Calculated properties

formula	space group	system	theory	remark	result	experiment
Mn2SeTe	No. 156	-	DFT (PBEsol)	not the ground state; doubtful: two programs disagree under PBEsol	near-Fermi-level density of states (DOS, window half-width ≈ 0.2 eV) 0.656 states/eV per atom	-
barium ruthenium nitride (Ba2RuN2)	No. 139	-	PET-OMat-S (machine-learned potential)	-	bulk modulus B0 53 GPa	-
MoAsO5	C2/c	at 4 GPa	optB88-vdW	-	near-Fermi-level density of states (DOS, window half-width ≈ 0.4 eV) 0.361 states/eV per atom; spin polarisation in the vicinity of the Fermi level 45.78 %; max. atomic spin moment ms 0.719 Bohr magnetons	-
Ni4SnSi3	Cmm2	-	OFR2	-	average volume per atom 13 A^3/atom	-
Zr6In2N	P4/mmm	-0.5% uniaxial strain along [110]	r2SCAN meta-GGA	-	average transverse strain 0.187 %	-
Sc2AsS	No. 166	-	MACE-MPA-0 (machine-learned potential)	-	VRH shear modulus G 61.32 GPa; Hill-averaged Young's modulus 148.2 GPa; elastic modulus C11 162.4 GPa; elastic modulus C12 42.66 GPa; elastic modulus C13 52.28 GPa; elastic modulus C33 142.5 GPa	-
FeCo2Ga	Fm-3m	at 1.5 GPa	WC	-	near-Fermi-level density of states (DOS, window half-width ≈ 0.2 eV) 0.279 states/eV per atom; mean Fermi speed 6.044 10⁵ m/s; spin polarisation in the vicinity of the Fermi level 56.53 %; max. atomic spin moment ms 2.739 Bohr magnetons	-
InCuO	Cmme	at 2.5 GPa	DFT-LDA	doubtful: the average over energy may be far from the value at the Fermi level itself, and can even change the other way	near-Fermi-level density of states (DOS, window half-width ≈ 0.4 eV) 0.221 states/eV per atom	-
NaAg2GeSi	No. 107	-	PBEsol+SOC	-	near-Fermi-level density of states (DOS, window half-width ≈ 0.2 eV) 0.415 states/eV per atom	-
NaBaAgGeS4	I-4	-	DFT (PBEsol)	-	static dielectric constant 12	-
indium lithium oxide (InLiO2)	No. 194	-	HSE06 hybrid DFT	-	calculated smallest valence-to-conduction band gap at the same k-point 3.404 eV	-
intermetallic Co5Ni7	No. 12	-	PET-OMat-S (machine-learned potential)	-	ΔEf 0.0 eV per atom	-
strontium tin sulfide (Sr2SnS3)	No. 71	-	HSE06 hybrid DFT	-	calculated Eg 2.1 eV	-
Nb5TiC3N3	No. 156	-	PET-OMat-S (machine-learned potential)	-	lowest ω_opt(Γ) (< 0 if imaginary) 59.22 cm^-1	-
intermetallic SrIrPd	No. 74	at the lattice parameters of SrIrNi	DFT-LDA	-	near-Fermi-level density of states (DOS, window half-width ≈ 0.2 eV) 0.582 states/eV per atom	-
TaWCo6	I4mm	-	EAM (force field)	-	bulk modulus B0 210 GPa	-
PF3	No. 40	under 8 GPa	HSE06+D3	-	d_max from P to its first coordination shell 1.581 angstrom; relative volume change -31.74 %	-
CdSiP2	No. 122	-0.8% strain applied along the [110] axis	DFT (PBEsol)	-	average volume per atom 21 A^3/atom	-
rubidium potassium copper antimonide (RbK2Cu3Sb2)	No. 166	-	DFT (PBEsol)	-	average volume per atom 28 A^3/atom	-
titanium aluminum oxide (TiAlO3)	No. 148	biaxially strained by +1% in the (0001) plane	DFT (PBEsol)	-	average volume per atom 10 A^3/atom	-
CuGeF6	R-3	-	DFT (PBEsol)	-	average volume per atom 12 A^3/atom	-
intermetallic LaIrSn2	No. 63	-	HSE06 hybrid DFT	-	calculated Eg 0.0 eV	-
PtCu3Al3	R3m	-	PET-MAD-S 1.6 (machine-learned potential)	-	average volume per atom 14 A^3/atom	-
MnPd	P4/mmm	-0.75% uniaxial strain along [001]	optB86b-vdW	-	near-Fermi-level density of states (DOS, window half-width ≈ 0.4 eV) 0.518 states/eV per atom; max. atomic spin moment ms 3.658 Bohr magnetons; strain energy Es 0.286 meV/atom; uniaxial stress σ (positive in tension) -0.802 GPa	unstrained MnPd (CuAuI type, P4/mmm): ordered moment = 4.4 μB (for Mn, 298 K, neutron diffraction)